Computed values

rhombohedral Mg7NiO8 [R-3m], temperature: 300
functional: r²SCAN+U
four-phonon contribution to the total scattering rate of heat-carrying phonons at 300 K (BTE, r2SCAN+U): 8.4 %
mean free path at which the normalized cumulative κph reaches 0.5 at 300 K in r²SCAN+U BTE calculations: 22.0 nm
relative increase in r²SCAN+U κph at T = 300 K with isotope scattering switched off: 9.0 %

NiSnO3 [R3c], temperature: 300
functional: r²SCAN+U
four-phonon contribution to the total scattering rate of heat-carrying phonons at 300 K (BTE, r2SCAN+U): 2.5 %
mean free path at which the normalized cumulative κph reaches 0.5 at 300 K in r²SCAN+U BTE calculations: 135.7 nm

tetragonal BiGa3Lu2Mo2O12 [I41/acd], temperature: 300
functional: r²SCAN+U
four-phonon contribution to the total scattering rate of heat-carrying phonons at 300 K (BTE, r2SCAN+U): 4.3 %
mean free path at which the normalized cumulative κph reaches 0.5 at 300 K in r²SCAN+U BTE calculations: 56.7 nm

Pt2TiO6 [Pnnm]
functional: r²SCAN+U
four-phonon contribution to the total scattering rate of heat-carrying phonons at 300 K (BTE, r2SCAN+U): 5.7 %
κL/CLTE ratio at T = 300 K calculated with r2SCAN+U: 4.29 MW/m

MoBO3 [R-3c], temperature: 300
functional: r²SCAN+U
four-phonon contribution to the total scattering rate of heat-carrying phonons at 300 K (BTE, r2SCAN+U): 3.1 %
mean free path at which the normalized cumulative κph reaches 0.5 at 300 K in r²SCAN+U BTE calculations: 94.6 nm
relative increase in r²SCAN+U κph at T = 300 K with isotope scattering switched off: 8.1 %

Cu2AsO4 [P-1], temperature: 300
functional: r²SCAN+U
four-phonon contribution to the total scattering rate of heat-carrying phonons at 300 K (BTE, r2SCAN+U): 30.2 %
mean free path at which the normalized cumulative κph reaches 0.5 at 300 K in r²SCAN+U BTE calculations: 2.1 nm

CuO [P42/mmc], temperature: 300
functional: r²SCAN+U
four-phonon contribution to the total scattering rate of heat-carrying phonons at 300 K (BTE, r2SCAN+U): 8.6 %
mean free path at which the normalized cumulative κph reaches 0.5 at 300 K in r²SCAN+U BTE calculations: 84.1 nm
relative increase in r²SCAN+U κph at T = 300 K with isotope scattering switched off: 3.0 %

monoclinic Cr5Ho13O42Sb6 [C2/m], temperature: 300
functional: r²SCAN+U
four-phonon contribution to the total scattering rate of heat-carrying phonons at 300 K (BTE, r2SCAN+U): 14.2 %
mean free path at which the normalized cumulative κph reaches 0.5 at 300 K in r²SCAN+U BTE calculations: 59.7 nm

hexagonal Cr2NiO7 [P63/m], temperature: 300
functional: r²SCAN+U
four-phonon contribution to the total scattering rate of heat-carrying phonons at 300 K (BTE, r2SCAN+U): 31.4 %
mean free path at which the normalized cumulative κph reaches 0.5 at 300 K in r²SCAN+U BTE calculations: 17.0 nm

PbNi2V2O8 [I41cd], temperature: 300
functional: r²SCAN+U
four-phonon contribution to the total scattering rate of heat-carrying phonons at 300 K (BTE, r2SCAN+U): 7.7 %
mean free path at which the normalized cumulative κph reaches 0.5 at 300 K in r²SCAN+U BTE calculations: 44.2 nm

cubic Cu7LaO12 [Im-3]
functional: r²SCAN+U
four-phonon contribution to the total scattering rate of heat-carrying phonons at 300 K (BTE, r2SCAN+U): 3.4 %

orthorhombic As2Cr2Fe2O9 [Pbam], temperature: 300
functional: r²SCAN+U
four-phonon contribution to the total scattering rate of heat-carrying phonons at 300 K (BTE, r2SCAN+U): 7.0 %
mean free path at which the normalized cumulative κph reaches 0.5 at 300 K in r²SCAN+U BTE calculations: 134.6 nm

orthorhombic F8MoNb [Cmmm], temperature: 300
functional: r²SCAN+U+rVV10
four-phonon contribution to the total scattering rate of heat-carrying phonons at 300 K (BTE, r2SCAN+U): 18.4 %
mean free path at which the normalized cumulative κph reaches 0.5 at 300 K in r²SCAN+U BTE calculations: 8.6 nm

monoclinic AlF6Mo [P21/c]
functional: r²SCAN+U+rVV10
four-phonon contribution to the total scattering rate of heat-carrying phonons at 300 K (BTE, r2SCAN+U): 8.0 %
mean free path at which the normalized cumulative κph reaches 0.5 at 300 K in r²SCAN+U BTE calculations: 29.7 nm

monoclinic O4WZn2 [C2/c]
functional: r²SCAN+U
four-phonon contribution to the total scattering rate of heat-carrying phonons at 300 K (BTE, r2SCAN+U): 23.4 %

orthorhombic Cu2O3Pt [Cccm], temperature: 300
functional: r²SCAN+U
four-phonon contribution to the total scattering rate of heat-carrying phonons at 300 K (BTE, r2SCAN+U): 9.8 %
mean free path at which the normalized cumulative κph reaches 0.5 at 300 K in r²SCAN+U BTE calculations: 165.3 nm
relative increase in r²SCAN+U κph at T = 300 K with isotope scattering switched off: 2.4 %

LiNiO2 [C2/m], temperature: 300
functional: r²SCAN+U
four-phonon contribution to the total scattering rate of heat-carrying phonons at 300 K (BTE, r2SCAN+U): 11.5 %
mean free path at which the normalized cumulative κph reaches 0.5 at 300 K in r²SCAN+U BTE calculations: 13.6 nm
relative increase in r²SCAN+U κph at T = 300 K with isotope scattering switched off: 2.9 %

rhombohedral ordered Rb0.5Na0.5MoO2 [R-3m], temperature: 300
functional: r²SCAN+U
four-phonon contribution to the total scattering rate of heat-carrying phonons at 300 K (BTE, r2SCAN+U): 12.9 %
mean free path at which the normalized cumulative κph reaches 0.5 at 300 K in r²SCAN+U BTE calculations: 26.4 nm

Mg4NiO5 [R-3m], temperature: 300
functional: r²SCAN+U
four-phonon contribution to the total scattering rate of heat-carrying phonons at 300 K (BTE, r2SCAN+U): 7.4 %
mean free path at which the normalized cumulative κph reaches 0.5 at 300 K in r²SCAN+U BTE calculations: 22.3 nm
relative increase in r²SCAN+U κph at T = 300 K with isotope scattering switched off: 8.3 %

AlMoO3 [R3c], temperature: 300
functional: r²SCAN+U
four-phonon contribution to the total scattering rate of heat-carrying phonons at 300 K (BTE, r2SCAN+U): 4.6 %
mean free path at which the normalized cumulative κph reaches 0.5 at 300 K in r²SCAN+U BTE calculations: 62.8 nm

orthorhombic BiGaMnO5 [Pbam], temperature: 300
functional: r²SCAN+U
four-phonon contribution to the total scattering rate of heat-carrying phonons at 300 K (BTE, r2SCAN+U): 9.4 %
mean free path at which the normalized cumulative κph reaches 0.5 at 300 K in r²SCAN+U BTE calculations: 36.5 nm

rock-salt NiO, temperature: 300
functional: r²SCAN+U
four-phonon contribution to the total scattering rate of heat-carrying phonons at 300 K (BTE, r2SCAN+U): 9.3 %
mean free path at which the normalized cumulative κph reaches 0.5 at 300 K in r²SCAN+U BTE calculations: 161.1 nm
relative increase in r²SCAN+U κph at T = 300 K with isotope scattering switched off: 4.1 %

Rb2Ni3SbO8 [P-1], temperature: 300
functional: r²SCAN+U
four-phonon contribution to the total scattering rate of heat-carrying phonons at 300 K (BTE, r2SCAN+U): 6.0 %
mean free path at which the normalized cumulative κph reaches 0.5 at 300 K in r²SCAN+U BTE calculations: 12.7 nm

monoclinic KNiO2 [C2/m], temperature: 300
functional: r²SCAN+U
four-phonon contribution to the total scattering rate of heat-carrying phonons at 300 K (BTE, r2SCAN+U): 15.1 %
mean free path at which the normalized cumulative κph reaches 0.5 at 300 K in r²SCAN+U BTE calculations: 7.1 nm

monoclinic Cu2K2O9Se3 [P21/c], temperature: 300
functional: r²SCAN+U
four-phonon contribution to the total scattering rate of heat-carrying phonons at 300 K (BTE, r2SCAN+U): 16.0 %
mean free path at which the normalized cumulative κph reaches 0.5 at 300 K in r²SCAN+U BTE calculations: 10.1 nm

orthorhombic Ni3O4 [Cmmm], temperature: 300
functional: r²SCAN+U
four-phonon contribution to the total scattering rate of heat-carrying phonons at 300 K (BTE, r2SCAN+U): 3.6 %
mean free path at which the normalized cumulative κph reaches 0.5 at 300 K in r²SCAN+U BTE calculations: 59.1 nm
relative increase in r²SCAN+U κph at T = 300 K with isotope scattering switched off: 4.1 %

orthorhombic AlFeMgO4 [Imma], temperature: 300
functional: r²SCAN+U
four-phonon contribution to the total scattering rate of heat-carrying phonons at 300 K (BTE, r2SCAN+U): 2.6 %
mean free path at which the normalized cumulative κph reaches 0.5 at 300 K in r²SCAN+U BTE calculations: 92.7 nm

trigonal Cl12MnV5 [P-3m1], temperature: 300
functional: r²SCAN+U+rVV10
four-phonon contribution to the total scattering rate of heat-carrying phonons at 300 K (BTE, r2SCAN+U): 10.0 %
mean free path at which the normalized cumulative κph reaches 0.5 at 300 K in r²SCAN+U BTE calculations: 32.5 nm

monoclinic Cs3NiO3 [P21/c], temperature: 300
functional: r²SCAN+U
four-phonon contribution to the total scattering rate of heat-carrying phonons at 300 K (BTE, r2SCAN+U): 16.0 %
mean free path at which the normalized cumulative κph reaches 0.5 at 300 K in r²SCAN+U BTE calculations: 3.8 nm

Mg4VO5 [R-3m], temperature: 300
functional: r²SCAN+U
four-phonon contribution to the total scattering rate of heat-carrying phonons at 300 K (BTE, r2SCAN+U): 8.4 %
mean free path at which the normalized cumulative κph reaches 0.5 at 300 K in r²SCAN+U BTE calculations: 24.9 nm
relative increase in r²SCAN+U κph at T = 300 K with isotope scattering switched off: 9.2 %

orthorhombic F8PtV [Pmna], temperature: 300
functional: r²SCAN+U+rVV10
four-phonon contribution to the total scattering rate of heat-carrying phonons at 300 K (BTE, r2SCAN+U): 14.9 %
mean free path at which the normalized cumulative κph reaches 0.5 at 300 K in r²SCAN+U BTE calculations: 12.7 nm

trigonal AlAsMnO6 [P312], temperature: 300
functional: r²SCAN+U
four-phonon contribution to the total scattering rate of heat-carrying phonons at 300 K (BTE, r2SCAN+U): 2.2 %
mean free path at which the normalized cumulative κph reaches 0.5 at 300 K in r²SCAN+U BTE calculations: 54.6 nm